Formula, Case, Functional, Remark, ¹⁷O C_Q [MHz], Quadrupolar asymmetry
amorphous InGaZnO₄, "O atom (bonded to 3 Ga at 1.85 to 1.99 Å), quenched sample no. 2, free of defects", DFT-r2SCAN, such values missed their lab check; a learned potential made the glass, -2.87, 0.83